RuB2 (space group Pmmn, orthorhombic) was studied in DFT (r2SCAN), where its energy of the highest-frequency phonon mode equals 100 meV. Within DFT (r2SCAN), CaRhIn (space group Pnma, orthorhombic) is found to have an energy of the highest-frequency phonon mode of 26 meV. Hf2PdSb3 (space group P-4m2, tetragonal) was studied in DFT (r2SCAN), where its energy of the highest-frequency phonon mode equals 23 meV. Within PBEsol + spin-orbit coupling, YAuAl3 (space group I4mm, tetragonal) is found to have an energy of the highest-frequency phonon mode of 49 meV. Sc5Si3 (space group P63/mcm, hexagonal) was studied in DFT (r2SCAN), where its energy of the highest-frequency phonon mode equals 43 meV. Within DFT (r2SCAN), Pr3Zn11 (space group Immm) is found to have an energy of the highest-frequency phonon mode of 28 meV. Ca2NiSi3 (space group Fmmm, orthorhombic) was studied in DFT (r2SCAN), where its energy of the highest-frequency phonon mode equals 53 meV. L12 ScPt3 was studied in PBEsol + spin-orbit coupling, where its energy of the highest-frequency phonon mode equals 34 meV.